Simulation summary

formula; system; theory; remark; shortest bond from adsorbate Si to surface C [Å]
H3SiNMe2 on the clean TiC(100) surface; adsorbed as the whole molecule, 0.82 per square nanometre; vdW-DF2; at best metastable, as a reacted form is lower in r2SCAN+rVV10; 1.88